First-principles data

r2SCAN+rVV10 predicts that RbTlBeBr4 [P21/m] has a ⟨q_Bader⟩(Rb) of 0.84 e, a ⟨q_Bader⟩(Tl) of 0.73 e, a ⟨q_Bader⟩(Be) of 1.68 e and a ⟨q_Bader⟩(Br) of -0.81 e. r2SCAN predicts that triclinic V2Ni5Rh2 [P-1, #2] has a ⟨q_Bader⟩(V) of 1.09 e, a ⟨q_Bader⟩(Ni) of -0.19 e and a ⟨q_Bader⟩(Rh) of -0.63 e. r2SCAN+rVV10 predicts that monoclinic MgSb2F8 [C2/m, #12] has a ⟨q_Bader⟩(Mg) of 1.80 e, a ⟨q_Bader⟩(Sb) of 2.29 e and a ⟨q_Bader⟩(F) of -0.80 e. r2SCAN+rVV10 gives orthorhombic Rb2YbTe2 [Ibam, #72] a ⟨q_Bader⟩(Rb) of 0.78 e, a ⟨q_Bader⟩(Yb) of 1.33 e and a ⟨q_Bader⟩(Te) of -1.45 e. r2SCAN predicts that Ac2ONF [P3m1] has a ⟨q_Bader⟩(Ac) of 2.11 e, a ⟨q_Bader⟩(O) of -1.46 e, a ⟨q_Bader⟩(N) of -1.88 e and a ⟨q_Bader⟩(F) of -0.89 e. r2SCAN predicts that orthorhombic SrCuScS3 [Cmcm, #63] has a ⟨q_Bader⟩(Sr) of 1.55 e, a ⟨q_Bader⟩(Cu) of 0.42 e, a ⟨q_Bader⟩(Sc) of 1.86 e and a ⟨q_Bader⟩(S) of -1.28 e. r2SCAN gives cubic MnCuAuZn [F-43m, #216] a ⟨q_Bader⟩(Mn) of 0.86 e, a ⟨q_Bader⟩(Cu) of -0.14 e, a ⟨q_Bader⟩(Au) of -1.08 e and a ⟨q_Bader⟩(Zn) of 0.36 e. r2SCAN predicts that ScFe4Zn8 [I4/mmm] has a ⟨q_Bader⟩(Sc) of 1.59 e, a ⟨q_Bader⟩(Fe) of -0.08 e and a ⟨q_Bader⟩(Zn) of -0.16 e. r2SCAN+rVV10 gives Nb4Pd3Se12 [C2/m] a ⟨q_Bader⟩(Pd) of 0.00 e, a ⟨q_Bader⟩(Nb) of 1.66 e and a ⟨q_Bader⟩(Se) of -0.55 e. r2SCAN+U gives tetragonal GaCrMoO6 [P4_2nm, #102] a ⟨q_Bader⟩(Ga) of 2.06 e, a ⟨q_Bader⟩(Cr) of 1.93 e, a ⟨q_Bader⟩(Mo) of 2.97 e and a ⟨q_Bader⟩(O) of -1.16 e. r2SCAN gives Ba3IrIn2 [C2/c] a ⟨q_Bader⟩(Ba) of 1.11 e, a ⟨q_Bader⟩(Ir) of -1.71 e and a ⟨q_Bader⟩(In) of -0.80 e. r2SCAN+rVV10 gives monoclinic LaAcTh2As4 [P2/m, #10] a ⟨q_Bader⟩(La) of 1.59 e, a ⟨q_Bader⟩(Ac) of 1.72 e, a ⟨q_Bader⟩(Th) of 1.92 e and a ⟨q_Bader⟩(As) of -1.79 e. r2SCAN gives orthorhombic YTiP [Pnma, #62] a ⟨q_Bader⟩(Y) of 1.48 e, a ⟨q_Bader⟩(Ti) of 0.65 e and a ⟨q_Bader⟩(P) of -2.13 e. r2SCAN+rVV10 predicts that orthorhombic Ca6AuBi5 [Cmmm, #65] has a ⟨q_Bader⟩(Ca) of 1.38 e, a ⟨q_Bader⟩(Au) of -1.32 e and a ⟨q_Bader⟩(Bi) of -1.39 e. r2SCAN gives YScGa2 [Amm2] a ⟨q_Bader⟩(Y) of 1.58 e, a ⟨q_Bader⟩(Sc) of 1.49 e and a ⟨q_Bader⟩(Ga) of -1.53 e. r2SCAN gives trigonal Ti3TaAl2C2 [P3m1, #156] a ⟨q_Bader⟩(Ti) of 1.44 e, a ⟨q_Bader⟩(Ta) of 1.02 e, a ⟨q_Bader⟩(Al) of -0.64 e and a ⟨q_Bader⟩(C) of -2.03 e. r2SCAN gives half-Heusler zirconium nickel tin [F-43m, #216] a ⟨q_Bader⟩(Zr) of 1.56 e, a ⟨q_Bader⟩(Ni) of -1.14 e and a ⟨q_Bader⟩(Sn) of -0.42 e. r2SCAN gives monoclinic CmO(OH) [P2_1/m, #11] a mean net atomic charge of curium from Bader analysis of 2.12 e, a ⟨q_Bader⟩(O) of -1.33 e and a ⟨q_Bader⟩(H) of 0.55 e. r2SCAN+U gives rhombohedral NaSr3UO6 [R-3c, #167] a ⟨q_Bader⟩(Na) of 0.86 e, a ⟨q_Bader⟩(Sr) of 1.60 e, a ⟨q_Bader⟩(U) of 2.66 e and a ⟨q_Bader⟩(O) of -1.38 e. r2SCAN+U gives cubic RbVF3 [Pm-3m, #221] a ⟨q_Bader⟩(Rb) of 0.90 e, a ⟨q_Bader⟩(V) of 1.62 e and a ⟨q_Bader⟩(F) of -0.84 e. r2SCAN predicts that tetragonal NbRhIrIn [I-4m2, #119] has a ⟨q_Bader⟩(Nb) of 1.41 e, a ⟨q_Bader⟩(Rh) of -0.71 e, a ⟨q_Bader⟩(Ir) of -1.22 e and a ⟨q_Bader⟩(In) of 0.53 e. r2SCAN+rVV10 gives monoclinic ScSb3S6 [P2_1/m, #11] a ⟨q_Bader⟩(Sc) of 1.87 e, a ⟨q_Bader⟩(Sb) of 1.25 e and a ⟨q_Bader⟩(S) of -0.94 e. r2SCAN+U gives tetragonal MgFeTiO4 [P4_1, #76] a ⟨q_Bader⟩(Mg) of 1.75 e, a ⟨q_Bader⟩(Fe) of 1.46 e, a ⟨q_Bader⟩(Ti) of 2.37 e and a ⟨q_Bader⟩(O) of -1.40 e. r2SCAN gives trigonal SrMgPd2Si2 [P-3m1, #164] a ⟨q_Bader⟩(Sr) of 1.42 e, a ⟨q_Bader⟩(Mg) of 1.62 e, a ⟨q_Bader⟩(Pd) of -1.23 e and a ⟨q_Bader⟩(Si) of -0.29 e. r2SCAN+rVV10 gives monoclinic PdIrBr6 [C2/m, #12] a ⟨q_Bader⟩(Pd) of 0.51 e, a ⟨q_Bader⟩(Ir) of 0.77 e and a ⟨q_Bader⟩(Br) of -0.21 e. r2SCAN gives tetragonal SrPd4Bi2 [P4_2/mnm, #136] a ⟨q_Bader⟩(Sr) of 1.38 e, a ⟨q_Bader⟩(Pd) of -0.34 e and a ⟨q_Bader⟩(Bi) of -0.02 e. r2SCAN gives orthorhombic SrLaGe3 [Cmcm, #63] a ⟨q_Bader⟩(Sr) of 1.28 e, a ⟨q_Bader⟩(La) of 1.48 e and a ⟨q_Bader⟩(Ge) of -0.92 e. r2SCAN+rVV10 predicts that tetragonal In3Te [I4/mmm, #139] has a ⟨q_Bader⟩(In) of 0.26 e and a ⟨q_Bader⟩(Te) of -0.77 e. r2SCAN gives LaMg5 [P6/mmm] a ⟨q_Bader⟩(La) of 1.09 e. r2SCAN+rVV10 predicts that orthorhombic TlGeI3 [Pnma, #62] has a ⟨q_Bader⟩(Tl) of 0.63 e, a ⟨q_Bader⟩(Ge) of 0.75 e and a ⟨q_Bader⟩(I) of -0.46 e. r2SCAN gives Al3O3N [Pnma] a ⟨q_Bader⟩(Al) of 2.56 e, a ⟨q_Bader⟩(O) of -1.75 e and a ⟨q_Bader⟩(N) of -2.42 e. r2SCAN predicts that tetragonal La2Cu4Ga3Si [P-4m2, #115] has a ⟨q_Bader⟩(La) of 1.53 e, a ⟨q_Bader⟩(Cu) of -0.49 e, a ⟨q_Bader⟩(Ga) of -0.23 e and a ⟨q_Bader⟩(Si) of -0.38 e.